DFT results

The reaction O-H* + HfCl4 → O-HfCl3* + HCl at a full inhibitor layer of (3-aminopropyl)triethoxysilane (bound by APTES + H* → SiC7H18NO2* + C2H6O; 1.4 per nm²) on amorphous SiO2 with 4.1×10¹⁴ OH/cm² (A = 1.45 nm² per cell) was studied in HSE06-D3(BJ)//r²SCAN+rVV10 (remark: not checked against measurements; one patch of a glass that a learned potential made; the slab has a lower form), where its reaction energy from the separated reactants to the separated products equals -0.68 eV.
iodine ad-atom on a single freestanding sheet of 2H-phase MoS2 was studied in r²SCAN+rVV10 (remark: not checked against measurements), where its formation energy for q = 0 with μ_I = E(bulk I) equals 0.88 eV.
Within ωB97X-D3(BJ), the gas-phase silylation TaI5 + SiH4 → Ta(SiH3)I4 + HI is found to have a Ta–Si internuclear separation for the new bond in the first-listed product of 2.61 Å, a Mayer's bond order for the new tantalum-silicon bond in the first-listed product of 0.95, a charge on Ta in the first product from Hirshfeld population analysis of 0.29 e, a d(H–I) of the new bond in the second product of 1.61 Å and a Mayer bond order between the newly bonded H and I atoms in the second product of 0.99.
Within r2SCAN, Li on Al's site next to Ti on Al's site in wurtzite AlN in P63mc (in its lowest form at each charge) (remark: not checked against measurements) is found to have a lowest principal value of the elastic dipole tensor for q = -1, E_F = E_VBM (positive = expansive) of -3.6 eV, an elastic dipole tensor, middle principal component, q = -1, E_F at VBM, positive if the defect expands the lattice of 12.1 eV and a most positive principal value of the elastic dipole tensor for charge state -1, Fermi level pinned at the VBM (positive for an expansive defect) of 13.9 eV.
Ag interstitial in a-Na2Si2O5 (charge state 0, averaged over the lowest-energy site in each cell) was studied in DD-PBE0 on r²SCAN geometries (remark: not checked against measurements; a learned potential made the glass), where its E_sol vs. isolated Ag atom equals 0.15 eV.
Within HSE06-D3//r²SCAN+rVV10, SiMe3F adsorbed on bare α-Al2O3(0001) (molecularly adsorbed at 0.73 per nm²) (remark: not checked against measurements; at best metastable, as a reacted form is lower in r2SCAN+rVV10) is found to have a binding energy to the surface (negative if bound) of -1.51 eV.
SiH2Cl2 on amorphous Si3N4 bearing NH2 and NH at 4.3 and 4.3 per nm², respectively (molecularly adsorbed at 0.86 per nm²) was studied in RPBE-D3//r²SCAN+rVV10 (remark: not checked against measurements; one small patch, and a learned potential made the glass; the surface is metastable, as it has a lower form), where its binding energy to the surface (negative if bound) equals -0.88 eV.
Rhodium at the hafnium position in baddeleyite-type hafnia (defect charge of -1) was studied in r2SCAN (remark: such values missed their lab check), where its O 1s E_B(defective) − E_B(pristine) in the initial-state picture for an atom 2.8 Å from the defect centre equals -0.92 eV, its O 1s E_B(defective) − E_B(pristine) in the initial-state picture for an atom 3.4 Å from the defect centre equals -0.16 eV, its O 1s E_B(defective) − E_B(pristine) in the initial-state picture for an atom 3.6 Å from the defect centre equals -0.17 eV, its O 1s E_B(defective) − E_B(pristine) in the initial-state picture for an atom 5.3 Å from the defect centre equals -0.29 eV and its O 1s E_B(defective) − E_B(pristine) in the initial-state picture for an atom 5.5 Å from the defect centre equals -0.28 eV.
Within rev-vdW-DF2, the reaction star-C4* → CCC* + C* on Al/Ir-terminated IrAl(110) (star-C4: three bare carbon atoms around a fourth) (remark: this method missed its lab check) is found to have a reaction barrier measured from the adsorbed reactant of 0.74 eV.
the gas-phase dissociative electron attachment e⁻ + TiH2Cl2 → TiHCl2 + H⁻ was studied in r²SCAN-D4//ωB97X-D3(BJ) (remark: not checked against measurements), where its E_th (thermochemical, 0 K) equals 1.68 eV.
the gas-phase reaction VO(OiPr)3 → VO(OH)(OiPr)2 + propene was studied in CCSD(T)//PBE0-D3(BJ) (remark: not checked against measurements), where its reaction enthalpy ΔH_r at T = 298 K equals 77.4 kJ/mol.
Within transition-state theory on r²SCAN+rVV10, the reaction Si-Si + H2 → Si-H + H-Si of one molecule with one Si-Si bond in Si40C44H60 model of a-SiC:H at 42 at% H (at one 2.41 Å bond picked as typical, with the attacked Si bonded to 3 C and 1 Si, and the leaving Si to 3 C and 1 Si at angles of 100°, 104° and 118° to the bond) (remark: not checked against measurements; the glass is a bond-switching model; other bonds change too; the highest of 4 saddles; the molecule is no longer intact at the start; the search may have missed a lower form; no tunnelling or back reaction) is found to have a log10 of the pre-exponential factor in s⁻¹ at 25 °C, including the zero-point contribution of 14.8, a decadic logarithm of the rate coefficient in s⁻¹ for a molecule in the site neighbouring the bond at 400 °C of -2.1, a log10 of the pre-exponential factor in s⁻¹ at 400 °C, including the zero-point contribution of 14.1, a decadic logarithm of the rate coefficient in s⁻¹ for a molecule in the site neighbouring the bond at 900 °C of 4.6 and a log10 of the pre-exponential factor in s⁻¹ at 900 °C, including the zero-point contribution of 13.9.